First-principles data

We ran DD-RSH-CAM on Cr_i in rhombohedral Bi2Se3 (remark: this charge state isn't settled) and found that its nearest-neighbour distance dNN of Cr (neighbour: Se), charge +2 is 2.66 Å.
When Cr_i in 3R-InSe is calculated with DFT-HSE06, the nearest-neighbour distance dNN of Cr (neighbour: Se), charge +2 is 2.67 Å and the nearest-neighbour distance dNN of Cr (neighbour: Se), charge +1 is 2.75 Å.